Simulation summary

When an additional O atom in a-W4N (zero-point energy omitted, average of the model structures) is calculated with PBEsol on rescaled r2SCAN geometries (remark: not checked against measurements; the glass itself settled at a site, which makes this unsure; a most stable site has a host atom moved to another place, and a lower one may have been missed; for H in metallic glasses such barriers are mostly above the measured ones; a learned potential made the glass), the diffusion energy barrier is 2.14 eV. When an additional O atom in a-Ta75Si25 (saddle point that sets the percolation threshold energy in one cell, nearby Ta at 1.95, 2.00 and 2.07 Å, not ZPE-corrected) is calculated with r2SCAN meta-GGA (remark: not checked against measurements; the glass itself settled at a site, which makes this unsure; for H in metallic glasses such barriers are mostly above the measured ones; a learned potential made the glass), the diffusion energy barrier is 2.02 eV. When an extra O atom in amorphous Ta2N (mean over cells, without zero-point energy) is calculated with r2SCAN meta-GGA (remark: not checked against measurements; the glass itself settled at a site, which makes this unsure; a most stable site has a host atom moved to another place, and a lower one may have been missed; for H in metallic glasses such barriers are mostly above the measured ones; a learned potential made the glass), the diffusion energy barrier is 2.10 eV. We ran PBEsol on rescaled r2SCAN geometries on an extra Cl atom in amorphous Ti35Si22N43 (in one cell, at the highest saddle of the easiest endless path, with nearby atoms Ti 2.28, Si 2.48, Ti 2.53, N 2.55, N 2.60, Ti 2.63, Ti 2.68 Å away, without zero-point energy) (remark: not checked against measurements; the glass itself settled at a site, which makes this unsure; a most stable site has a host atom moved to another place, and a lower one may have been missed; for H in metallic glasses such barriers are mostly above the measured ones; a learned potential made the glass) and found that its diffusion energy barrier is 4.36 eV. When an additional O atom in a-Ti37Al27C36 (zero-point energy omitted, average of the model structures) is calculated with PBEsol on rescaled r2SCAN geometries (remark: not checked against measurements; the glass itself settled at a site, which makes this unsure; a site's energy may be too low, if the glass itself settled; a most stable site has a host atom moved to another place, and a lower one may have been missed; for H in metallic glasses such barriers are mostly above the measured ones; a learned potential made the glass), the diffusion energy barrier is 1.41 eV. When an additional N atom in a-Ta4N5 (zero-point energy omitted, average of the model structures) is calculated with PBEsol on rescaled r2SCAN geometries (remark: not checked against measurements; the glass itself settled at a site, which makes this unsure; a most stable site has a host atom moved to another place, and a lower one may have been missed; an unconverged hop may be higher; exchange with the host's own atoms wasn't searched, and may be easier; for H in metallic glasses such barriers are mostly above the measured ones; a learned potential made the glass), the diffusion energy barrier is 3.58 eV. We ran PBEsol on rescaled r2SCAN geometries on an extra C atom in amorphous TaN (mean over cells, without zero-point energy) (remark: not checked against measurements; a most stable site has a host atom moved to another place, and a lower one may have been missed; leaves out a cell with no converged saddle; for H in metallic glasses such barriers are mostly above the measured ones; a learned potential made the glass) and found that its diffusion energy barrier is 3.61 eV. When an additional Cl atom in a-Ti42Si8N50 (zero-point energy omitted, average of the model structures) is calculated with PBEsol on rescaled r2SCAN geometries (remark: not checked against measurements; a most stable site has a host atom moved to another place, and a lower one may have been missed; the glass itself settled at a site, which makes this unsure; a site's energy may be too low, if the glass itself settled; the glass itself settled at a saddle, which makes this unsure; for H in metallic glasses such barriers are mostly above the measured ones; a learned potential made the glass), the diffusion energy barrier is 3.65 eV.